Task: estimate the SevenNet-l3i5 (machine-learned potential) result for the neutral N vacancy (site 1 of 2) in Hf₈C₂N₃ (space group C2/m, #12) (26-atom cell, from the pure elements).
Answer: formation energy 3.52 eV

Q: What does PBEsol+DMFT give for FeCoNi₄(110) (space group Pmm2, #25) (4.0 Å film)?
A: The computed E_gap is 0.00 eV.

Q: What does r2SCAN+SOC give for the (101̄0) surface plane of tungsten tetraboride (WB₄) (space group P6₃/mmc, #194) (10.2 Å film) (remark: doubtful: it includes the strain energy of another functional's geometry)?
A: The E_surf is 2.94 J m⁻².

Task: estimate the r2SCAN meta-GGA result for substitutional Pt on the Au site (site 2 of 3) in YPd₄Au₃ (space group Pmma, #51) (1 in 12).
Answer: substitutional energy 0.01 eV

Task: estimate the HSE06 hybrid DFT result for neutral Te on the Ga site (next to 1 In, 1 Se and 2 Te) in a sheet of In₆Ga₂TeSe₇ (32-atom cell).
Answer: EA 4.70 eV

Task: estimate the HSE06 hybrid DFT result for LiCa₂NTe (space group C2/m, #12).
Answer: computed E_gap 1.32 eV

Task: estimate the PET-OMat-S (machine-learned potential) result for substitutional Ga on the Cd site (site 5 of 6) in ordered CdS₀.₅Se₀.₅ (space group Pmm2, #25) (1 in 16).
Answer: substitutional energy 0.52 eV

Q: What does r2SCAN meta-GGA give for Ti substituting for Ta (site 1 of 2) in TaNbAsP (space group Pc) (1 in 8)?
A: The length of lattice vector a is 4.792 Å, the lattice parameter b is 9.588 Å, the c-axis length is 6.270 Å, the average bond length at the dopant site (6 nearest neighbors) is 2.559 Å and the volume change per atom is -0.120 %.